{"formula": "CuYSe2(11-20)", "sg": "No. 156", "case": "8.1 Å slab", "xc": "DFT (r2SCAN)", "calculated Eg^dir [eV]": 1.852}
{"formula": "YbIn3", "sg": "Pm-3m", "case": "(111) surface, 13.2 Å film", "xc": "DFT-PBEsol", "calculated energy gap [eV]": 0.00}
{"formula": "Cd3Mg2Se2Te3", "sg": "No. 22", "xc": "hybrid DFT (HSE06)", "cell parameter a [Å]": 4.496, "lattice parameter c [Å]": 31.69, "crystal density [g/cm³]": 4.803, "average nearest-neighbor distance [Å]": 2.733, "avg. distance from Se to its 4 NNs [Å]": 2.685}
{"formula": "BaPdP", "sg": "I41md", "case": "(100) surface, 4.4 Å film", "xc": "hybrid DFT (HSE06)", "calculated energy gap [eV]": 0.00}
{"formula": "cubic double perovskite strontium gallium tantalate", "xc": "HISS+SOC", "calculated largest spacing between adjacent energy levels near the Fermi level [eV]": 6.314, "calculated gap between the highest occupied and lowest unoccupied levels [eV]": 6.314}
{"formula": "Cd2KF5", "sg": "No. 71", "case": "oxygen dopant on a fluorine site (3-fold site), 1 of 20 replaced", "xc": "DFT (r2SCAN)", "substitutional energy [eV]": 3.82}
{"formula": "GaRbPH(11-20)", "sg": "No. 156", "case": "5.9 Å slab", "xc": "HISS", "calculated Eg^dir [eV]": 2.241}
{"formula": "Si8P7N", "sg": "No. 8", "xc": "r2SCAN0", "photon energy at which the absorption coefficient reaches 10 μm⁻¹ [eV]": 2.844, "spectral reflectance at 589 nm [%]": 29.74, "optical constant n at 589 nm": 3.397, "imaginary part of the refractive index at 589 nm": 0.074, "optical constant n at 193 nm": 2.900, "imaginary part of the refractive index at 193 nm": 2.532}
{"formula": "Sr2TeBr2", "sg": "No. 166", "xc": "rVV10", "remark": "without LO-TO splitting", "highest-frequency Γ mode without LO–TO splitting [1/cm]": 156}
{"formula": "Ga2In3As4Sb", "sg": "No. 8", "xc": "DFT-PBEsol", "remark": "without LO-TO splitting", "highest-frequency Γ mode without LO–TO splitting [1/cm]": 248}
{"formula": "Mg3FeO4", "sg": "Pm-3m", "xc": "LAK", "magnetization M [μ_B/atom]": 0.50}
{"formula": "Sc3Zr", "sg": "P4/mmm", "case": "(110) surface, 4.5 Å film", "xc": "DFT (r2SCAN)", "average nearest-neighbor distance [Å]": 2.992, "geometric slab thickness excluding atomic radii [Å]": 2.127, "separation of the closest pair of atoms [Å]": 2.975}